W₂S₃Te (No. 44) by PET-OMat-S (machine-learned potential) (remark: doubtful: it includes the strain energy of another functional's geometry) -> formation energy -0.6 eV/atom
half-Heusler NiLuSb by PBE -> formation energy -0.8 eV/atom
Sn₂GaAu₂Sb (No. 115) by PBE (remark: doubtful: it includes the strain energy of another functional's geometry) -> formation energy 0.0 eV/atom
Tb2FeAlO6 (P21/c) by PBE+U -> formation energy -3.3 eV/atom
Nb₂HfN₃ (No. 139) by PBEsol -> formation energy -1.5 eV/atom
InGa₃YN₅ (No. 44) by PBE -> formation energy -0.2 eV/atom
HgCd₇S₈ (No. 8) by PBEsol+D3 (remark: doubtful: it includes the strain energy of another functional's geometry) -> formation energy -0.6 eV/atom
Mo₂Ta (No. 69) by revTPSS (remark: doubtful: it includes the strain energy of another functional's geometry) -> formation energy -0.1 eV/atom